Computed values

Task: estimate the r2SCAN result for NaZnP (space group P-6m2).
Answer: calculated density 3.224 g cm⁻³, average nearest-neighbor distance 2.603 angstrom, lattice parameter along the a axis 3.984 angstrom, cell parameter along the c axis 4.473 angstrom and average Na-site bond length (12 nearest neighbors) 3.208 angstrom

Task: estimate the r2SCAN result for CaAuSi2 (space group P6_3/mmc).
Answer: calculated density 5.979 g cm⁻³, average nearest-neighbor distance 2.659 angstrom, lattice parameter along the a axis 4.112 angstrom, cell parameter along the c axis 11.12 angstrom and average Au-site bond length (6 nearest neighbors) 2.531 angstrom

Task: estimate the r2SCAN result for Sr2CdAu (space group Amm2).
Answer: calculated density 6.233 g cm⁻³, average nearest-neighbor distance 3.146 angstrom, lattice parameter along the a axis 4.787 angstrom, cell length b 4.509 angstrom, cell parameter along the c axis 11.96 angstrom and average Cd-site bond length (2 nearest neighbors) 2.909 angstrom

In the lab, KN3 (body-centred tetragonal, I4/mcm) shows a density of 2.04 g/cm³.
Q: What does r2SCAN give for KN3 (space group R-3m)?
A: The calculated density is 1.662 g cm⁻³, the average nearest-neighbor distance is 1.597 angstrom, the lattice parameter along the a axis is 4.152 angstrom, the cell parameter along the c axis is 16.28 angstrom and the average K-site bond length (6 nearest neighbors) is 2.845 angstrom.

Measurements on BaMoO4 (I41/a) find a density of 4.975 g/cm³ (298 K).
Task: estimate the PBEsol result for BaMoO4 (space group Cmcm).
Answer: calculated density 4.403 g cm⁻³, average nearest-neighbor distance 1.918 angstrom, lattice parameter along the a axis 7.915 angstrom, cell length b 7.062 angstrom, cell parameter along the c axis 8.024 angstrom and average Ba-site bond length (8 nearest neighbors) 2.768 angstrom

Q: What does HSE06 give for Sc5YO9 (space group P31m)?
A: The calculated density is 4.454 g cm⁻³, the average nearest-neighbor distance is 2.104 angstrom, the lattice parameter along the a axis is 5.908 angstrom, the cell parameter along the c axis is 5.646 angstrom and the mean first-shell distance ⟨R⟩ for the Sc site is 2.192 angstrom.

Task: estimate the r2SCAN result for Ru7Rh (space group Fm-3m).
Answer: calculated density 12.41 g cm⁻³, average nearest-neighbor distance 2.677 angstrom, lattice parameter along the a axis 7.570 angstrom and average Ru-site bond length (12 nearest neighbors) 2.677 angstrom

Task: estimate the r2SCAN result for In3N2As (space group P6_3mc).
Answer: calculated density 6.427 g cm⁻³, average nearest-neighbor distance 2.241 angstrom, lattice parameter along the a axis 3.754 angstrom, cell parameter along the c axis 18.95 angstrom and mean first-shell distance ⟨R⟩ for the In site 2.225 angstrom

Task: estimate the r2SCAN result for Ag2LiGaF6 (space group Fm-3m).
Answer: calculated density 5.845 g cm⁻³, average nearest-neighbor distance 2.065 angstrom, lattice parameter along the a axis 7.730 angstrom and average Ag-site bond length (12 nearest neighbors) 2.733 angstrom

Q: What does r2SCAN give for Sc4Rh4TeS3 (space group P-43m)?
A: The calculated density is 6.242 g cm⁻³, the average nearest-neighbor distance is 2.586 angstrom, the lattice parameter along the a axis is 6.008 angstrom, the mean separation ⟨d⟩ between tellurium and its 4 closest neighbors is 2.648 angstrom and the mean separation ⟨d⟩ between sulfur and its 4 closest neighbors is 2.586 angstrom.

Task: estimate the r2SCAN result for TiCrRu5Ir (space group Amm2).
Answer: calculated density 12.13 g cm⁻³, average nearest-neighbor distance 2.596 angstrom, lattice parameter along the a axis 3.769 angstrom, cell length b 7.621 angstrom, cell parameter along the c axis 7.599 angstrom and mean separation ⟨d⟩ between iridium and its 12 closest neighbors 2.697 angstrom

Task: estimate the r2SCAN result for Ca2Cl3F (space group Pmn2_1).
Answer: calculated density 2.667 g cm⁻³, average nearest-neighbor distance 2.548 angstrom, lattice parameter along the a axis 3.906 angstrom, cell length b 7.002 angstrom, cell parameter along the c axis 9.357 angstrom and mean separation ⟨d⟩ between fluorine and its 3 closest neighbors 2.297 angstrom

Q: What does HSE06 give for Sr3CaSiGeO8 (space group C2)?
A: The calculated density is 4.177 g cm⁻³, the average nearest-neighbor distance is 1.910 angstrom, the lattice parameter along the a axis is 6.452 angstrom, the cell length b is 10.24 angstrom, the cell parameter along the c axis is 7.156 angstrom and the angle β between the conventional lattice vectors a and c is 116.7 °.

Task: estimate the r2SCAN result for Li4Hf2ZnIn5 (space group I4/mmm).
Answer: calculated density 7.592 g cm⁻³, average nearest-neighbor distance 2.850 angstrom, lattice parameter along the a axis 4.573 angstrom, cell parameter along the c axis 21.43 angstrom, mean separation ⟨d⟩ between zinc and its 8 closest neighbors 2.765 angstrom and mean separation ⟨d⟩ between indium and its 8 closest neighbors 2.934 angstrom

Q: What does r2SCAN give for In3Al2As3Bi2 (space group R3m)?
A: The calculated density is 5.786 g cm⁻³, the average nearest-neighbor distance is 2.626 angstrom, the lattice parameter along the a axis is 4.378 angstrom, the cell parameter along the c axis is 54.00 angstrom and the average Bi-site bond length (4 nearest neighbors) is 2.781 angstrom.

Task: estimate the r2SCAN result for Ti4WGa3 (space group P4/mmm).
Answer: calculated density 7.758 g cm⁻³, average nearest-neighbor distance 2.722 angstrom, lattice parameter along the a axis 3.285 angstrom, cell parameter along the c axis 11.60 angstrom and average Ga-site bond length (14 nearest neighbors) 2.916 angstrom

Q: What does r2SCAN give for LaYAgMg (space group P4mm)?
A: The calculated density is 5.455 g cm⁻³, the average nearest-neighbor distance is 3.220 angstrom, the lattice parameter along the a axis is 3.803 angstrom, the cell parameter along the c axis is 7.577 angstrom and the average Mg-site bond length (13 nearest neighbors) is 3.493 angstrom.

Task: estimate the r2SCAN result for BaSnSb2O8 (space group P-3m1).
Answer: calculated density 4.891 g cm⁻³, average nearest-neighbor distance 1.956 angstrom, lattice parameter along the a axis 5.769 angstrom, cell parameter along the c axis 7.391 angstrom and average Sn-site bond length (6 nearest neighbors) 2.029 angstrom

Q: What does r2SCAN give for Fe2Pt3Co (space group C2/m)?
A: The calculated density is 15.16 g cm⁻³, the average nearest-neighbor distance is 2.641 angstrom, the lattice parameter along the a axis is 8.361 angstrom, the cell length b is 3.861 angstrom, the cell parameter along the c axis is 5.334 angstrom and the angle β between the conventional lattice vectors a and c is 106.0 °.

Task: estimate the r2SCAN result for La3YBi4 (space group Cmmm).
Answer: calculated density 7.818 g cm⁻³, average nearest-neighbor distance 3.263 angstrom, lattice parameter along the a axis 9.302 angstrom, cell length b 13.16 angstrom, cell parameter along the c axis 4.656 angstrom and average Bi-site bond length (6 nearest neighbors) 3.291 angstrom

Task: estimate the HSE06 result for Ba2H2O2ClBr (space group P3m1).
Answer: calculated density 3.814 g cm⁻³, average nearest-neighbor distance 1.916 angstrom, lattice parameter along the a axis 4.468 angstrom, cell parameter along the c axis 10.68 angstrom and average Ba-site bond length (3 nearest neighbors) 2.662 angstrom

Task: estimate the HSE06 result for Ga5Al3Sb4As4 (space group Amm2).
Answer: calculated density 4.868 g cm⁻³, average nearest-neighbor distance 2.533 angstrom, lattice parameter along the a axis 4.184 angstrom, cell length b 16.74 angstrom, cell parameter along the c axis 11.85 angstrom and mean separation ⟨d⟩ between antimony and its 4 closest neighbors 2.625 angstrom

Task: estimate the r2SCAN result for Y3Pd2Al (space group P4/mmm).
Answer: calculated density 6.309 g cm⁻³, average nearest-neighbor distance 3.037 angstrom, lattice parameter along the a axis 3.513 angstrom, cell parameter along the c axis 10.80 angstrom and average Al-site bond length (14 nearest neighbors) 3.319 angstrom

Task: estimate the r2SCAN result for La2InSi (space group Fm-3m).
Answer: calculated density 6.165 g cm⁻³, average nearest-neighbor distance 3.326 angstrom, lattice parameter along the a axis 7.682 angstrom and average Si-site bond length (8 nearest neighbors) 3.326 angstrom

Q: What does HSE06 give for Na2PbGeS4 (space group I-42m)?
A: The calculated density is 3.870 g cm⁻³, the average nearest-neighbor distance is 2.446 angstrom, the lattice parameter along the a axis is 7.284 angstrom, the cell parameter along the c axis is 7.343 angstrom and the mean separation ⟨d⟩ between sodium and its 4 closest neighbors is 2.743 angstrom.

Experimentally, CuGaSnSe4 (tetragonal) has a density of 5.49 g/cm³ (directly measured).
Q: What does r2SCAN give for CuGaSnSe4 (space group I-4)?
A: The calculated density is 5.357 g cm⁻³, the average nearest-neighbor distance is 2.447 angstrom, the lattice parameter along the a axis is 5.609 angstrom, the cell parameter along the c axis is 11.19 angstrom and the average Ga-site bond length (4 nearest neighbors) is 2.430 angstrom.

Q: What does r2SCAN give for Heusler TiRu2Sn?
A: The calculated density is 9.985 g cm⁻³, the average nearest-neighbor distance is 2.711 angstrom, the lattice parameter along the a axis is 6.260 angstrom and the average Ti-site bond length (8 nearest neighbors) is 2.711 angstrom.

Measurements on PbO2 (plattnerite, P42/mnm) find a density of 9.375 g/cm³ (given as specific gravity).
Q: What does r2SCAN give for PbO2 (space group I4_1/amd)?
A: The calculated density is 8.219 g cm⁻³, the average nearest-neighbor distance is 2.177 angstrom, the lattice parameter along the a axis is 4.236 angstrom, the cell parameter along the c axis is 10.77 angstrom and the average Pb-site bond length (6 nearest neighbors) is 2.179 angstrom.

Q: What does r²SCAN+D3(BJ) give for CuBr3 (space group C2/m)?
A: The calculated density is 5.093 g cm⁻³, the average nearest-neighbor distance is 2.430 angstrom, the lattice parameter along the a axis is 6.274 angstrom, the cell length b is 11.06 angstrom, the cell parameter along the c axis is 5.916 angstrom and the angle β between the conventional lattice vectors a and c is 105.5 °.

Task: estimate the PBEsol result for NaLi2Ce3S6 (space group C2/m).
Answer: calculated density 4.107 g cm⁻³, average nearest-neighbor distance 2.776 angstrom, lattice parameter along the a axis 6.982 angstrom, cell length b 12.09 angstrom, cell parameter along the c axis 6.648 angstrom and angle β between the conventional lattice vectors a and c 110.6 °

Task: estimate the r2SCAN result for HfWCu4 (space group F-43m).
Answer: calculated density 12.47 g cm⁻³, average nearest-neighbor distance 2.576 angstrom, lattice parameter along the a axis 6.898 angstrom and average Cu-site bond length (6 nearest neighbors) 2.439 angstrom

Q: What does r2SCAN give for CrRu2 (space group I4/mmm)?
A: The calculated density is 10.88 g cm⁻³, the average nearest-neighbor distance is 2.582 angstrom, the lattice parameter along the a axis is 2.652 angstrom, the cell parameter along the c axis is 11.03 angstrom and the average Ru-site bond length (12 nearest neighbors) is 2.650 angstrom.